Simulation summary

## clean RuAl(110) surface, N atom (bonded to 2 C and Si) of intact adsorbed SiH3(NiPr2), surface coverage 1.00 nm⁻²
PBEsol ΔSCF on r2SCAN+rVV10 geometries results
remark: not checked against measurements; at best metastable, as a reacted form is lower
ΔBE(N 1s) vs. N bonded to 2 C and Si in SiH3(NiPr2)(g) (adsorbate-free surface work function added): -0.48 eV

## a-InZnO (In:Zn = 5:1), 11 O atoms (those within 4 Å of the defect) at an O vacancy (charge 0; the missing O was bonded to 4 In; nearest metals In at 2.1 Å, In at 2.2 Å, In at 2.6 Å, In at 2.7 Å and Zn at 3.3 Å)
DFT (r2SCAN) results
remark: not checked against measurements; a learned potential made the glass; the structure isn't a minimum in HSE06
mean initial-state chemical shift in O 1s binding energy with respect to the same sites in the defect-free host: 0.00 eV